Calculated properties

* zinc-blende-type GaN alloyed with Zn and Nb at cation fractions of 25% and 12.5%, respectively, zero pressure, one Ga₃₀Zn₁₂Nb₆N₄₈ SQS: LDA (remark: not checked against measurements) ΔE relative to wurtzite 38.3 meV per formula unit
* zinc-blende-type GaN alloyed with Sb at a cation fraction of 25%, zero pressure, one Ga₃₆Sb₁₂N₄₈ SQS: PBEsol (remark: not checked against measurements) ΔE relative to wurtzite 31.8 meV per formula unit
* layered hexagonal (held flat) Al0.67Sc0.33N with La on 12.5% of the cation sites, stress-free, one quasi-random Al26Sc16La6N48 cell: LDA (remark: not checked against measurements) ΔE relative to wurtzite 88.2 meV per formula unit
* gadolinium-doped Al₀.₆₇Sc₀.₃₃N, hexagonal BN-like polymorph with planarity enforced, 4.17% cation-site doping, zero pressure, one Al₃₀Sc₁₆Gd₂N₄₈ SQS: HSE06 on r²SCAN+rVV10 geometries (remark: not checked against measurements) ΔE relative to wurtzite 94.9 meV per formula unit
* planar-constrained hexagonal h-AlN with 16.7% of the cations replaced by Zn and 16.7% by Ti, zero pressure, one Al₃₂Zn₈Ti₈N₄₈ SQS: r²SCAN+rVV10 (remark: not checked against measurements) ΔE relative to wurtzite 151.2 meV per formula unit
* rocksalt-structured AlN with 8.33% of its cation sites taken by Zn and 4.17% by Ta, zero pressure, one Al₄₂Zn₄Ta₂N₄₈ SQS: HSE06 on r²SCAN+rVV10 geometries (remark: the same calculation in r2SCAN+rVV10 missed its lab check) ΔE relative to wurtzite 327.3 meV per formula unit
* rocksalt-structured AlN with substitutional Dy at a cation fraction of 16.7%, zero pressure, one Al₄₀Dy₈N₄₈ SQS: r²SCAN+rVV10 (remark: this method missed its lab check) ΔE relative to wurtzite 391.0 meV per formula unit
* cubic (B1) AlN with 12.5% Be on the cation sublattice and 4.17% compensating vacancies on the N sublattice, zero pressure, one Al₄₂Be₆N₄₆ SQS: r²SCAN+rVV10 (remark: this method missed its lab check) ΔE relative to wurtzite 325.6 meV per formula unit
* zinc-blende-type AlN alloyed with Ca and Si at cation fractions of 8.33% and 8.33%, respectively, zero pressure, one Al₄₀Ca₄Si₄N₄₈ SQS: r2SCAN (remark: not checked against measurements) ΔE relative to wurtzite 28.7 meV per formula unit
* planar-constrained hexagonal h-AlN with 4.17% of the cations replaced by Zn and 2.08% by V, zero pressure, one Al₄₅Zn₂VN₄₈ SQS: LDA (remark: not checked against measurements) ΔE relative to wurtzite 173.3 meV per formula unit
* zincblende Al₀.₇₅Sc₀.₂₅N with 12.5% Zr and 4.17% charge-compensating vacancies on the cation sublattice, zero pressure, one Al₂₈Sc₁₂Zr₆N₄₈ SQS: r2SCAN (remark: not checked against measurements) ΔE relative to wurtzite 155.4 meV per formula unit
* planar-constrained hexagonal h-Al₀.₆₇Sc₀.₃₃N with 2.08% of the cations replaced by Ca and 2.08% by Hf, zero pressure, one Al₃₀Sc₁₆HfCaN₄₈ SQS: LDA (remark: not checked against measurements) ΔE relative to wurtzite 27.2 meV per formula unit
* zinc blende AlN with Zr on 18.8% of the cation sites and compensating vacancies on 6.25% of the cation sites, stress-free, one quasi-random Al36Zr9N48 cell: HSE06 on r²SCAN+rVV10 geometries (remark: not checked against measurements) ΔE relative to wurtzite 115.4 meV per formula unit
* zinc-blende-type ZnO alloyed with Mg at a cation fraction of 66.7%, zero pressure, one Mg₃₂Zn₁₆O₄₈ SQS: r2SCAN (remark: not checked against measurements) ΔE relative to wurtzite 46.4 meV per formula unit
* rocksalt-structured AlN with substitutional Er at a cation fraction of 8.33%, zero pressure, one Al₄₄Er₄N₄₈ SQS: LDA (remark: the same calculation in r2SCAN+rVV10 missed its lab check) ΔE relative to wurtzite 223.6 meV per formula unit
* rocksalt-structured GaN with substitutional Er at a cation fraction of 25%, zero pressure, one Ga₃₆Er₁₂N₄₈ SQS: r2SCAN (remark: the same calculation in r2SCAN+rVV10 missed its lab check) ΔE relative to wurtzite 570.2 meV per formula unit
* rocksalt-structured AlN with substitutional B at a cation fraction of 20.8%, zero pressure, one Al₃₈B₁₀N₄₈ SQS: r2SCAN (remark: the same calculation in r2SCAN+rVV10 missed its lab check) ΔE relative to wurtzite 476.9 meV per formula unit
* rocksalt-structured AlN with 8.33% of its cation sites taken by Mg and 8.33% by Hf, zero pressure, one Al₄₀Mg₄Hf₄N₄₈ SQS: HSE06 on r²SCAN+rVV10 geometries (remark: the same calculation in r2SCAN+rVV10 missed its lab check) ΔE relative to wurtzite 209.5 meV per formula unit
* zinc-blende-type GaN alloyed with Sr and Ti at cation fractions of 8.33% and 8.33%, respectively, zero pressure, one Ga₄₀Sr₄Ti₄N₄₈ SQS: PBEsol (remark: not checked against measurements) ΔE relative to wurtzite 13.4 meV per formula unit
* zinc blende ZnO with Mg on 50% of the cation sites, stress-free, one quasi-random Zn24Mg24O48 cell: LDA (remark: not checked against measurements) ΔE relative to wurtzite 32.3 meV per formula unit
* planar-constrained hexagonal h-GaN with 4.17% of the cations replaced by Li and 8.33% by Zr, zero pressure, one Ga₄₂Zr₄Li₂N₄₈ SQS: HSE06 on r²SCAN+rVV10 geometries (remark: not checked against measurements) ΔE relative to wurtzite 365.2 meV per formula unit
* rocksalt-structured AlN with 16.7% of its cation sites taken by Mg and 8.33% by Ta, zero pressure, one Al₃₆Mg₈Ta₄N₄₈ SQS: LDA (remark: the same calculation in r2SCAN+rVV10 missed its lab check) ΔE relative to wurtzite 87.0 meV per formula unit
* rock salt AlN with In on 25% of the cation sites, stress-free, one quasi-random Al36In12N48 cell: HSE06 on r²SCAN+rVV10 geometries (remark: the same calculation in r2SCAN+rVV10 missed its lab check) ΔE relative to wurtzite 482.3 meV per formula unit
* zinc-blende-type AlN alloyed with Zn and Ti at cation fractions of 8.33% and 8.33%, respectively, zero pressure, one Al₄₀Zn₄Ti₄N₄₈ SQS: HSE06 on r²SCAN+rVV10 geometries (remark: not checked against measurements) ΔE relative to wurtzite 33.3 meV per formula unit
* lutetium-doped Al₀.₈₃Sc₀.₁₇N, hexagonal BN-like polymorph with planarity enforced, 2.08% cation-site doping, zero pressure, one Al₃₉Sc₈LuN₄₈ SQS: LDA (remark: not checked against measurements) ΔE relative to wurtzite 97.0 meV per formula unit
* zinc-blende-type GaN alloyed with Zn and Ta at cation fractions of 4.17% and 2.08%, respectively, zero pressure, one Ga₄₅Zn₂TaN₄₈ SQS: PBEsol (remark: not checked against measurements) ΔE relative to wurtzite 20.2 meV per formula unit
* zinc-blende-type Al₀.₆₇Sc₀.₃₃N alloyed with Gd at a cation fraction of 2.08%, zero pressure, one Al₃₁Sc₁₆GdN₄₈ SQS: r2SCAN (remark: not checked against measurements) ΔE relative to wurtzite 109.9 meV per formula unit
* rock-salt phase of Al₀.₇₅Sc₀.₂₅N containing 4.17 at.% Zn (cation basis) and 4.17 at.% O (anion basis), zero pressure, one Al₃₄Sc₁₂Zn₂N₄₆O₂ SQS: r²SCAN+rVV10 (remark: this method missed its lab check) ΔE relative to wurtzite 178.1 meV per formula unit
* planar-constrained hexagonal h-Al₀.₇₅Sc₀.₂₅N with 8.33% of the cations replaced by Zn and 8.33% by Si, zero pressure, one Al₂₈Sc₁₂Si₄Zn₄N₄₈ SQS: r²SCAN+rVV10 (remark: not checked against measurements) ΔE relative to wurtzite 153.0 meV per formula unit
* rock salt Zn0.67Mg0.33O with Sr on 8.33% of the cation sites, stress-free, one quasi-random Zn28Mg16Sr4O48 cell: PBEsol (remark: the same calculation in r2SCAN+rVV10 missed its lab check) ΔE relative to wurtzite 79.4 meV per formula unit
* rock salt Al0.83Sc0.17N with Gd on 12.5% of the cation sites, stress-free, one quasi-random Al34Sc8Gd6N48 cell: HSE06 on r²SCAN+rVV10 geometries (remark: the same calculation in r2SCAN+rVV10 missed its lab check) ΔE relative to wurtzite 269.5 meV per formula unit
* magnesium-doped ZnO, hexagonal BN-like polymorph with planarity enforced, 4.17% cation-site doping, zero pressure, one Zn₄₆Mg₂O₄₈ SQS: r²SCAN+rVV10 (remark: not checked against measurements) ΔE relative to wurtzite 99.9 meV per formula unit